Within hybrid DFT (HSE06), interstitial H in amorphous InGaZnO4 of low density (5.24 g/cm³) (168-atom sample no. 2, Fermi level at the conduction band minimum, against ½H2) (remark: a learned potential made the glass; not checked against measurements) is found to have a formation energy at the most stable site (charge +1) of -0.75 eV and a formation energy at the most stable site (charge -1, counting only the hydride at -1) of 0.68 eV.